cubic diamond (C), Al–O defect pair (Al_C–O_C), charge -2, spin 1/2, about C1 symmetry, nucleus: C with 4 C at 1.53 to 1.55 Å, 2.31 Å from the atom with the most spin by DD-PBE0 on HSE06 geometries => ¹³C Fermi contact term a 56.7 MHz, axial component b of the carbon-13 hyperfine tensor (A∥ = a + 2b) 4.73 MHz, integrated spin magnetization in the atom's Voronoi volume 0.045 electrons
amorphous InZnO_x (In/Zn = 2/1), Zn atom (bonded to 4 O; 3.10 Å from the defect) at interstitial H (charge -1; as H on metal; nearest metals In at 1.8 Å, In at 2.1 Å, In at 2.4 Å, Zn at 3.0 Å and Zn at 3.1 Å) by LAK on r2SCAN geometries (remark: such values missed their lab check; a learned potential made the glass; usually not the lowest form at this charge) => C_Q(⁶⁷Zn) 16.9 MHz
intermediate in the aqueous cleavage of the Sn-O bond of Sn(CH3)(OH)2-OSn(OH)2CH3 (a cluster model of a tin-oxo resist) by H3PO4, 3 further explicit waters, etchant at 1 mol/L, a path on which the metal first binds the new group; at this point: with the bond whole and a new group other than water on the metal by B3LYP-D4/C-PCM => d(Sn–O) for the bond to the leaving group 2.148 Å
amorphous indium gallium zinc oxide with an atomic ratio of In:Ga:Zn = 2:1:1, In atom (neighbours O at 2.08, 2.18, 2.21, 2.28 and 2.31 Å; H at 2.02 Å; nearest metal Zn at 2.96 Å; 2.02 Å from the defect) at an O vacancy with one H 2.0 Å away (charge 0; as H on metal; the missing O was bonded to 2 In and 2 Zn; the metals nearest to the vacant site are In at 2.1 Å, In at 2.2 Å, Zn at 2.2 Å, Zn at 2.4 Å and Zn at 3.4 Å) by DFT (r2SCAN) (remark: not checked against measurements; a learned potential made the glass; it may ionize in a larger cell; this method's Ga and In couplings were 30 to 70% too small in two measured radicals; the isotropic part lacks core polarization; this form is never the stable one in HSE06) => isotropic hyperfine interaction with the indium-115 nucleus 244 MHz, ¹¹⁵In HFCC (smallest-magnitude principal component) 234 MHz, intermediate-magnitude principal value of the ¹¹⁵In hyperfine tensor 234 MHz, principal value of A(¹¹⁵In) with the largest magnitude 262 MHz
cleavage of SiH₃Cl* into SiH₂Cl* and H* on the (100) face of Co/Si-terminated CoSi predosed with 0.6 iPr-dad per square nanometre, 1.56 nm² cell, iPr-dad: 1,4-diisopropyl-1,4-diazabutadiene by harmonic transition-state theory on optB88-vdW//rev-vdW-DF2 (remark: the same calculation in rev-vdW-DF2 missed its lab check on clean surfaces' barriers) => 300 °C reverse rate constant per site at unit coverages, log10(k/s⁻¹) 8.6, log10(sr) at 300 °C, with sr the reactive sticking coefficient without blocking by the layer 0.0
amorphous In2O3, O atom (bonded to 4 In at 2.12 to 2.36 Å), defect-free, quenched sample 7 by LAK on r2SCAN geometries (remark: such values missed their lab check; a learned potential made the glass) => ¹⁷O quadrupolar coupling constant C_Q -2.94 MHz
reaction of MoCl₂F₄ with HCl to form MoCl₃F₃ and HF in the gas phase by ωB97X-D3(BJ) => R_Mo–F (reacting bond in reactant 1) 1.83 Å, Mo–F Mayer bond order in the first reactant (reacting bond) 0.94, Mo Hirshfeld charge (first reactant) 0.99 e, reacting H-Cl bond distance in reactant 2 1.28 Å, Mayer's bond order for the reacting hydrogen-chlorine bond in the second-listed reactant 0.99
wurtzite Ga₀.₆₇Sc₀.₃₃N(0001) capacitor with B-terminated ZrB₂(0001) electrodes under short-circuit boundary conditions, film thickness: 8 cation planes, alloy order: zigzag minority-cation chains, electrodes: AlB₂-type ZrB₂ strained to the film, interfaces: abrupt, single domain by HSE06 band edges on the r2SCAN+rVV10 line-up (remark: this method missed its lab check) => electron barrier height for polarization directed away from the interface 1.60 eV, φBn at the interface where P points from the film into the electrode 2.60 eV, φBp at the interface where P points from the electrode into the film 2.73 eV, hole Schottky barrier height with polarization pointing toward the interface 1.74 eV
wurtzite ZnO, P-for-O substitution, overall spin moment 1 μB when the defect charge is +6, 0 μB when it is +5 by hybrid DFT (HSE06) (remark: it has rearranged away from the named sites; the same atoms are lower as another defect; an unsure charge correction) => ΔQ (+6/+5) 8.73 amu^½ Å, maximum atomic displacement between charge states +6 and +5 0.64 Å
O vacancy in amorphous In–Ga–O with a cation ratio In:Ga of 3:1, sample #6, 180 atoms by HSE06 + transition-state theory with r2SCAN prefactors (remark: a learned potential made the glass; not checked against measurements; corrected for the glass's own relaxation) => defect diffusivity at 100 °C in charge state +2, as log10(D in cm²/s) -17.6
orthorhombic antipolar HfO₂ (space group No. 61, Pbca) containing aluminum on 12.5% of its cation sites and charge-balancing oxygen vacancies on 3.12% of its O sites, on a (001) polar-phase template at -2% epitaxial strain, in its own energetically favored orientation, one Hf₂₈Al₄O₆₂ quasirandom configuration by DFT (LDA) (remark: not checked against measurements) => computed E_gap (counting any defect levels) 3.83 eV
amorphous InGaO_x (In/Ga = 1/5), O atom (neighbours Ga at 1.79 Å (which has 4 O), In at 2.00 Å (4 O); 2.5 Å from the defect) at an O vacancy (charge +2; the missing O was bonded to 4 Ga; nearest metals Ga at 2.2 Å, Ga at 2.3 Å, Ga at 3.1 Å, Ga at 3.1 Å and Ga at 3.1 Å) by DFT (r2SCAN) (remark: not checked against measurements; a learned potential made the glass; includes a lasting rearrangement of the glass; without the cell's charged background, about 0.2 eV higher per unit of positive charge; with the core hole its sign may differ) => initial-state O 1s core-level binding energy shift relative to the O average in the defect-free film -0.78 eV, change in the atom's initial-state O 1s binding energy on introducing the defect -1.10 eV
polar orthorhombic (Pca21) ZrO2 with Sr on 3.12% of the cation sites and Nb on 6.25% of the cation sites, stress-free, one quasi-random Zr29Nb2SrO64 cell, uniform polarization reversal through the tetragonal structure by DFT (LDA) (remark: not checked against measurements) => energy offset of the reversed-polarization state from the starting state, without dopant migration -4.8 meV per formula unit, ferroelectric polarization Ps along c, half of the total reversal 2P_s 56.6 μC cm⁻²
solid Fe(C7H9O2)3 (C7H9O2 has SMILES CC(=O)C1=C([O-])CCC1), molecular crystal, sp. gr. P21/c, Z(primitive) = 4, assumed isotypic with the Al analogue by PBE0-D4//rev-vdW-DF2 (remark: the same calculation in rev-vdW-DF2 missed its lab check on differences between like compounds) => ΔE_sub (static, no vibrations) 169.8 kJ mol⁻¹, sublimation enthalpy at 298 K, estimated as the static lattice energy magnitude minus 2RT 164.8 kJ mol⁻¹, ΔE_disp (D4 part of the static sublimation energy) 170.4 kJ mol⁻¹
reaction Zr(CH3O)* → Zr* + CH3O* on Al-terminated D023-ZrAl3(110) by rev-vdW-DF2 (remark: this method missed its lab check) => activation barrier relative to the adsorbed reactant 1.38 eV
ordered Hf₀.₅Zr₀.₅O₂ (Pc), N–Ti defect pair (N_O–Ti_Hf), polar orthorhombic phase, Hf and Zr in alternate (001) planes, charge 0, spin 1/2, on the O site with 2 Hf and 1 Zr at a mean 2.11 Å, about C1 symmetry, nucleus: N with 1 Ti at 1.94 Å, 1 Hf at 2.26 Å and 1 Zr at 2.29 Å, part of the defect and with the most spin by DD-PBE0 on HSE06 geometries (remark: this charge is never the stable one) => a_iso(¹⁴N) 19.5 MHz, dipolar hyperfine coupling T of ¹⁴N (A∥ = A_iso + 2T) 36.4 MHz, ¹⁴N nuclear quadrupole coupling constant 5.48 MHz, integrated spin magnetization in the atom's Voronoi volume 0.834 electrons
intermediate in the aqueous cleavage of the Ge-O bond of Ge(GeH3)3-OGeH3 (a cluster model of germanium's native oxide) by HF with H3O⁺, 3 further explicit waters, etchant at 1 mol/L, its parts already together, associative path; at this point: adduct by ωB97M-V/SMD//B3LYP-D4 => Ge-O Wiberg bond order (bond to the leaving group) 0.20, IAO atomic charge at the Ge centre 0.42 e, partial charge on the leaving oxygen from intrinsic atomic orbital analysis -0.81 e, Wiberg bond index (WBI) for the new Ge-F bond 0.39
C in place of Si at the MoSi₂(110) (tetragonal) / TaN(0001) (WC-type, Ta-terminated) coincidence interface, solute replacing Si, d = 0.3 Å from the interface plane, solute density 1/0.71 nm⁻², coincidence cell 4:9, twist 0.1°, ε(TaN) = 2.8%, 2.5% by DFT (r2SCAN) (remark: not checked against measurements; an idealized interface, with no sites tried inside the TaN; the solute relaxes over 1 Å off that site) => bulk-to-segregation-site energy difference for the solute, substitutional in bulk MoSi₂ as reference (negative = exothermic segregation) -2.20 eV
(110)-oriented ZnF₂ surface, reaction Zn* + F* + H2O(g) → Zn(OH)* + HF(g) at a top Zn atom (originally bonded to 5 F), 1.65 nm² slab cell by ωB97M-V//r2SCAN+rVV10 (remark: not checked against measurements) => reaction energy of ligand uptake 0.03 eV
bixbyite-structure Y₂O₃(111) surface hydroxylated with 3.1 bridge-bonded OH per nm², reaction O-H* + ZnEt2 → O-ZnEt* + C2H6 (first ligand exchange), in-plane supercell area 1.94 nm² by transition-state theory on HSE06-D3(BJ)//r2SCAN+rVV10 (remark: r2SCAN+rVV10 missed its lab check on barriers) => log10 of the rate constant in s⁻¹ from the adsorbed state at 100 °C -2.1, log10 of the rate constant in s⁻¹ from the adsorbed state at 200 °C 1.0, log10 of the rate constant in s⁻¹ from the adsorbed state at 300 °C 3.1, log10 of the rate constant in s⁻¹ from the adsorbed state at 400 °C 4.5
the reaction CH3CH(CH3)NH2* → CH3CH(CH3)NH* + H* on Al-terminated Ni2Al3(10-11) by r2SCAN+rVV10//rev-vdW-DF2 (remark: the same calculation in rev-vdW-DF2 missed its lab check) => activation barrier relative to the adsorbed reactant 0.93 eV, transition-state energy relative to the gas-phase reactant -0.52 eV
CuAl₂ (I4/mcm), Cl randomly substituted for Al, defect-to-lattice-site ratio 11.9:100, corresponding to 18% of the aluminum positions by DFT-PBEsol (remark: the lattice partly rebuilt itself on relaxing; a cell changed shape, which a film might not allow) => typical Cl–Cl NN distance 3.03 Å, typical interatomic distance from chlorine to the closest copper atom 2.53 Å, typical interatomic distance from chlorine to the closest aluminum atom 2.36 Å, typical Cu–Cu NN distance 2.46 Å, typical interatomic distance from copper to the closest aluminum atom 2.46 Å, typical Al–Al NN distance 2.73 Å
Ru(0001), with a quarter layer of O in hcp hollows (2×2), band of the rock of CH3 bonded to C (mixed with the twist of CH2 bonded to C and Zn; the 3rd highest in wavenumber of 4 such; 3 modes per cell) at the reacting site after the step ZnEt2 → ZnEt* + Et*, 1.0 nm² per periodic cell by r2SCAN+rVV10 (remark: not checked against measurements; the product may have lower forms) => IR intensity per cell from the dynamic dipole normal to the surface 1.6 km/mol
C/NiAl(100) (Al-terminated surface), C at its most stable site, 1.5 atoms/nm² by BEEF-vdW on rescaled rev-vdW-DF2 geometries (remark: the same calculation in rev-vdW-DF2 missed its lab check on pure metals; the clean slab may be magnetic) => energy of adsorption per C atom from CH₄ gas, releasing 2 H₂ to the gas phase (negative for an exothermic reaction) 1.18 eV